Simulation summary

- TbNb₆Sn₆ (#191): r²SCAN unscreened plasma energy of free electrons 2.32 eV, least unscreened plasma energy over polarisations 2.03 eV, lowest plasmon 17.14 eV, sunlight absorbed by an opaque piece 45 %, daylight through a 10 nm film 25 %, width of hyperbolic range 0.00 eV
- Y₂NiAl₈ (#123): r²SCAN unscreened plasma energy of free electrons 4.94 eV, least unscreened plasma energy over polarisations 3.05 eV, lowest plasmon 15.49 eV, sunlight absorbed by an opaque piece 42 %, daylight through a 10 nm film 16 %, width of hyperbolic range 0.00 eV
- La4PtS7 (C2/m): r²SCAN unscreened plasma energy of free electrons 2.14 eV, least unscreened plasma energy over polarisations 0.14 eV, lowest plasmon 1.31 eV, interband onset 0.97 eV, width of clear window above plasmon 0.09 eV, sunlight absorbed by an opaque piece 73 %
- Y2Pt3P (Fmmm): r²SCAN unscreened plasma energy of free electrons 2.28 eV, least unscreened plasma energy over polarisations 1.80 eV, lowest plasmon 14.22 eV, plasmonic quality −ε1/ε2 at 633 nm 0.16, sunlight absorbed by an opaque piece 43 %, daylight through a 10 nm film 28 %
- Ru₂Pt (#164): r²SCAN unscreened plasma energy of free electrons 8.18 eV, least unscreened plasma energy over polarisations 6.22 eV, plasmonic quality −ε1/ε2 at 633 nm 0.92, sunlight absorbed by an opaque piece 21 %, daylight through a 10 nm film 9 %, width of hyperbolic range 0.00 eV
- ordered Ga₀.₁₂₅Al₀.₈₇₅ (#225): r²SCAN unscreened plasma energy of free electrons 11.24 eV, lowest plasmon 15.56 eV, plasmonic quality −ε1/ε2 at 633 nm 1.8, sunlight absorbed by an opaque piece 9 %, daylight through a 10 nm film 7 %, mean interband ε2 from 800 to 2500 nm 59
- TiMn₂ Laves phase: r²SCAN unscreened plasma energy of free electrons 2.01 eV, lowest plasmon 16.82 eV, sunlight absorbed by an opaque piece 42 %, daylight through a 10 nm film 19 %, mean interband ε2 from 800 to 2500 nm 42
- CaIn₆Sn₂ (#164): r²SCAN unscreened plasma energy of free electrons 5.83 eV, least unscreened plasma energy over polarisations 3.76 eV, lowest plasmon 11.65 eV, plasmonic quality −ε1/ε2 at 633 nm 1.5, sunlight absorbed by an opaque piece 17 %, daylight through a 10 nm film 14 %
- NpSi (#63): r²SCAN unscreened plasma energy of free electrons 2.07 eV, least unscreened plasma energy over polarisations 1.78 eV, lowest plasmon 15.02 eV, sunlight absorbed by an opaque piece 49 %, daylight through a 10 nm film 28 %, width of hyperbolic range 0.00 eV
- TiTaTe₄ (#164): r2SCAN+rVV10 unscreened plasma energy of free electrons 3.32 eV, least unscreened plasma energy over polarisations 1.44 eV, lowest plasmon 18.03 eV, sunlight absorbed by an opaque piece 56 %, daylight through a 10 nm film 49 %, width of hyperbolic range 0.00 eV
- MgCrIr2 (P4/mmm): r²SCAN unscreened plasma energy of free electrons 3.61 eV, lowest plasmon 17.10 eV, plasmonic quality −ε1/ε2 at 633 nm 0.08, sunlight absorbed by an opaque piece 39 %, daylight through a 10 nm film 15 %, mean interband ε2 from 800 to 2500 nm 37
- La2Nb3Si4 (P21/c): r²SCAN unscreened plasma energy of free electrons 2.14 eV, least unscreened plasma energy over polarisations 1.81 eV, lowest plasmon 15.70 eV, sunlight absorbed by an opaque piece 47 %, daylight through a 10 nm film 24 %, width of hyperbolic range 0.00 eV
- FeNiAu2 (P4mm): r²SCAN unscreened plasma energy of free electrons 6.50 eV, least unscreened plasma energy over polarisations 6.15 eV, plasmonic quality −ε1/ε2 at 633 nm 0.48, sunlight absorbed by an opaque piece 31 %, daylight through a 10 nm film 25 %, width of hyperbolic range 0.00 eV
- ordered Mg₀.₅Zn₁.₅Au (#71): r²SCAN unscreened plasma energy of free electrons 6.50 eV, least unscreened plasma energy over polarisations 6.01 eV, lowest plasmon 10.33 eV, plasmonic quality −ε1/ε2 at 633 nm 0.60, sunlight absorbed by an opaque piece 22 %, daylight through a 10 nm film 19 %
- Y4CN (Imma): r²SCAN unscreened plasma energy of free electrons 2.58 eV, lowest plasmon 12.57 eV, sunlight absorbed by an opaque piece 61 %, daylight through a 10 nm film 44 %, width of hyperbolic range 0.00 eV, mean interband ε2 from 800 to 2500 nm 14
- Sc2MgRh3 (P4/mmm): r²SCAN unscreened plasma energy of free electrons 4.97 eV, least unscreened plasma energy over polarisations 4.69 eV, lowest plasmon 9.63 eV, plasmonic quality −ε1/ε2 at 633 nm 0.52, sunlight absorbed by an opaque piece 40 %, daylight through a 10 nm film 38 %